crystal	space group	case	method	energy of substitution [eV]
AlMn	Pm-3m	substitutional cobalt impurity at the aluminum site, 1 in 16	r²SCAN+rVV10	-0.11